Calculations on Pd3Ni5 (space group Pm) with GGA-PBEsol yield a formation enthalpy of 0.10 eV/atom.